{"formula": "amorphous-phase InGaZnO₄", "case": "In atom (bonded to 4 O and 1 H; to 5 O without the defect; 1.89 Å from the defect) at an O vacancy holding one H (charge +1; as H on metal; the missing O was bonded to 2 In, 1 Ga and 1 Zn; nearest metals In at 2.0 Å, Zn at 2.1 Å, Ga at 2.2 Å, In at 2.8 Å and Zn at 3.2 Å)", "xc": "HSE06 on r2SCAN geometries", "remark": "such values missed their lab check, which had only other elements; a learned potential made the glass", "C_Q (e²qQ/h) of ¹¹⁵In [MHz]": -126}
{"formula": "amorphous In-Ga-Zn oxide (In:Ga:Zn = 3:1:2)", "case": "In atom (bonded to 6 O; 2.67 Å from the defect) at interstitial H (charge -1; as H on metal; nearest metals Zn at 1.8 Å, In at 1.9 Å, Zn at 2.5 Å, In at 2.7 Å and Ga at 3.3 Å)", "xc": "r²SCAN", "remark": "such values missed their lab check, which had only other elements; a learned potential made the glass; usually not the lowest form at this charge; includes a lasting rearrangement of the glass", "C_Q (e²qQ/h) of ¹¹⁵In [MHz]": 300, "quadrupolar asymmetry parameter ηQ": 0.27}
{"formula": "amorphous In-Ga-Zn oxide (In:Ga:Zn = 4:2:3)", "case": "In atom (bonded to 6 O at 2.08 to 2.46 Å), defect-free, quenched sample 2", "xc": "HSE06 on r2SCAN geometries", "remark": "such values missed their lab check, which had only other elements; a learned potential made the glass", "C_Q (e²qQ/h) of ¹¹⁵In [MHz]": -203}
{"formula": "a-In–Ga–Zn–O with cation ratio In:Ga:Zn = 2:1:1", "case": "In atom (bonded to 5 O at 2.05 to 2.29 Å), defect-free, quenched sample 6", "xc": "HSE06 on r2SCAN geometries", "remark": "such values missed their lab check, which had only other elements; a learned potential made the glass; the sign means little, as η is near 1", "C_Q (e²qQ/h) of ¹¹⁵In [MHz]": 241}
{"formula": "amorphous In-Ga-Zn oxide (In:Ga:Zn = 1:2:1)", "case": "In atom (bonded to 5 O; to 6 O without the defect; 3.87 Å from the defect) at interstitial H (charge -1; as H on metal; nearest metals Zn at 1.6 Å, In at 1.9 Å, Ga at 2.8 Å, In at 2.9 Å and In at 2.9 Å)", "xc": "LAK on r2SCAN geometries", "remark": "such values missed their lab check, which had only other elements; a learned potential made the glass; usually not the lowest form at this charge", "C_Q (e²qQ/h) of ¹¹⁵In [MHz]": -350}
{"formula": "amorphous oxide of In and Ga in the atomic ratio 1:1", "case": "In atom (bonded to 6 O at 2.13 to 2.58 Å), defect-free, quenched sample 3", "xc": "r2SCAN with semicore states", "remark": "such values missed their lab check, which had only other elements; a learned potential made the glass", "C_Q (e²qQ/h) of ¹¹⁵In [MHz]": 264}